Task: estimate the LAK on r²SCAN geometries result for an In atom (bonded to 5 O; 3.28 Å from the defect) at interstitial H (charge -1; as a hydroxyl; nearest metals Zn at 2.4 Å, In at 2.6 Å, In at 2.6 Å, Zn at 2.8 Å and In at 3.2 Å) in a-InGaZnO4 (remark: such values missed their lab check, which had only other elements; a learned potential made the glass; it may ionize in a larger cell; metals trap two of the electrons, and in HSE06 such forms are almost never as stable as charge +1; includes a lasting rearrangement of the glass).
Answer: quadrupole coupling C_Q of ¹¹⁵In -106 MHz

Q: What does DFT-r2SCAN give for an In atom (bonded to 5 O; 3.22 Å from the defect) at interstitial H (charge -1; as a hydroxyl; nearest metals In at 2.6 Å, In at 2.7 Å, In at 3.0 Å, In at 3.1 Å and In at 3.2 Å) in amorphous In2O3 (remark: such values missed their lab check, which had only other elements; a learned potential made the glass; it may ionize in a larger cell; metals trap two of the electrons, and in HSE06 such forms are almost never as stable as charge +1; includes a lasting rearrangement of the glass)?
A: The quadrupole coupling C_Q of ¹¹⁵In is 265 MHz and the field-gradient asymmetry η is 0.66.